According to rev-vdW-DF2//r2SCAN+rVV10, Mo(CO)6 adsorbed on a full inhibitor layer of bis(dimethylamino)dimethylsilane (bound by SiMe2(NMe2)2 → SiC6H17N2* + ½ H2; 2.0 per nm²), less one molecule per cell, on bare Mo(110) (1.54 nm² cell) (remark: not checked against measurements) has an E_ads of the molecule (negative = bound) of -0.51 eV.
At the r²SCAN level, near-interfacial V_O in an amorphous Al2O3/InGaZn4O7 bilayer, both layers amorphous (6.7 Å into the amorphous InGaZn4O7 from interface 2, total charge +1, reaction: H in the O vacancy → the vacancy + H on a nearby anion) (remark: one path at one site in one model; the products have a lower arrangement; not checked against measurements) shows a reverse barrier of 1.56 eV and a reaction energy of -0.22 eV.
According to r2SCAN + dilute-defect thermodynamics, Rh1 Si1 (Pnma, #62) (off-stoichiometric, +0.2 at.% Rh) (remark: this method missed its lab check on diffusion in compounds; a lower path may exist) has an effective diffusion activation energy along [100] at 300 °C, Rh vacancy mechanism, sum of formation and migration energies of 6.43 eV, an Ea = E_f + Em for diffusion along [100] mediated by Rh antisite-vacancy pairs at 300 °C, effective value of 1.54 eV, an Ea = E_f + Em for diffusion along [100] mediated by Si antisite-vacancy pairs at 300 °C, effective value of 12.25 eV, a Q_eff for a-axis diffusion via divacancies at 300 °C, E_f + Em of 4.99 eV, an Ea,eff(Rh_i, ∥a, 300 °C), formation plus migration of 3.69 eV and an Ea,eff(Si_i, ∥a, 300 °C), formation plus migration of 5.98 eV.
At the scalar-relativistic r2SCAN level, the S–Ge pair (neutral atoms, isolated) (lowest-lying state found, unrestricted orbitals) shows a ⟨S^2⟩ at 1.8 Å separation of 0.00.
At the ωB97M-V/SMD//B3LYP-D4 with no outer waters level, the displacement of 4 H2O from [Ca(H2O)9]²⁺(aq) by C5H7O2⁻(aq) to form [Ca(C5H7O2)(H2O)5]⁺(aq) (ligand, in any protonation state: acetylacetonate) (remark: this method missed its lab check; the method's mean absolute error on like measurements is 8.1 log units) shows a common logarithm of the equilibrium binding constant at 25 °C of 13.2 and a standard Gibbs free energy of reaction at 25 °C of -75.5 kJ mol⁻¹.
At the r2SCAN with HSE06 band edges level, tantalum in an interstitial position in monoclinic HfO2 (P21/c, #14) (remark: a lower state may be missing; an unsure finite-size correction; such peaks were too low in GaN) shows a luminescence band maximum for radiative capture of a hole by the defect with charge +3 of 1.93 eV.
According to DD-RSH-CAM, a vanadium-for-indium substitution in zinc-blende InAs (F-43m, #216) (remark: this method missed its lab check) has a single stable charge state of the dopant of 0.00 e.
According to LDA, polar orthorhombic (Pca2_1) HfO2, Gd on 3.12% of cation sites, Sc on 3.12% of cation sites, compensating O vacancies on 1.56% of O sites (stress-free, one Hf30GdScO63 SQS, monodomain, 1 = long axis, 3 = polarization direction with fluorite as the nonpolar reference) (remark: not checked against measurements) has a second-order elastic constant C44 of 89 GPa, a second-order elastic constant C55 of 92 GPa and a second-order elastic constant C66 of 129 GPa.
According to LAK + defect scattering theory, a titanium-for-silicon substitution in Mo1 Si2 (I4/mmm, #139) (remark: not checked against measurements; only the initial slope, as a whole at.% may add far less) has a direction-averaged residual resistivity per atomic percent in the dilute limit of 13.6 μΩ cm per at.%.
According to LC-ωPBE-D3(BJ)/SMD//B3LYP-D4 with no outer waters, the reaction of aqueous WO(C2O4)(OH)2(H2O) with C2H2O4 to form WO2(C2HO4)(C2H2O4)(OH)(H2O) (ligand, in any protonation state: oxalate) (remark: not checked against measurements, and ωB97M-V/SMD's mean absolute error on binding constants is 8.1 log units) has a log K at 25 °C of -7.8.
At the r2SCAN (VASP) level, Si-site Ge substitution at the I3 (T2) fault lying in the (0001) plane of Si (P63/mmc, #194) (charge state 0, relative to its bulk site) (remark: not checked against measurements) shows an E_seg (hexagonal stacking, 1.2 Å from the fault midplane) of -0.005 eV, a site energy at 2.0 Å from the fault center (cubic stacking) of 0.015 eV, a site energy at 4.3 Å from the fault center (cubic stacking) of 0.014 eV, an E_seg (hexagonal stacking, 5.1 Å from the fault midplane) of -0.003 eV and an E_seg (hexagonal stacking, 13.8 Å from the fault midplane) of 0.000 eV.
At the HSE06 level, Ni on C's site in C (Fd-3m) shows a d_min(Ni–C), q = -2 of 1.75 Å and a Ni dopant offset from the lattice site at q = -2 of 0.11 Å.
At the PBEsol (partly with r2SCAN force constants) + T-matrix and Boltzmann transport level, Mg on Ga's site in zinc-blende GaSb (F-43m) (charge -1, no free-carrier scattering, 1e20 defects/cm³) (remark: the same calculation in r2SCAN missed its lab check on dopants that give free carriers; the defect's scattering is probably a little low; the host's gap nearly or wholly closes in this functional) shows a κL (300 K, defect IFC perturbation only) of 16.6 W/mK.
According to CCSD(T)//ωB97X-D3(BJ), the Ga(CH2)(CH3)2 + H2O abstraction channel of the gas-phase Ga(CH3)3 + OH reaction (remark: the same calculation in ωB97M-V missed its lab check on activation energies; its basis overbinds saddles with such heavy atoms, so the barrier is probably too low) has a Δ‡H at 298 K (doublet PES, referenced to separated reactants) of -55.8 kJ mol⁻¹.
According to ωB97M-V/SMD//B3LYP-D4 with no outer waters, aqueous [PdCl2(H2O)2] (square planar, singlet) has a HOMO energy of -9.713 eV, an energy of the lowest unoccupied molecular orbital (which may be diffuse) of -0.798 eV, an implicit solvation energy of -125.6 kJ mol⁻¹ and a molecular electric dipole moment of 13.08 D.
According to HSE06 on r2SCAN geometries, an O atom (bonded to 2 In and 1 Ga; 3.83 Å from the defect) at an O vacancy holding one H (charge +1; as H on metal; the missing O was bonded to 2 In and 1 Zn; nearest metals In at 2.0 Å, In at 2.2 Å, Zn at 2.6 Å, Ga at 3.4 Å and Ga at 3.6 Å) in amorphous InGaZnO4 (remark: such values missed their lab check; a learned potential made the glass; includes a lasting rearrangement of the glass) has a ¹⁷O quadrupolar coupling constant C_Q of 3.57 MHz.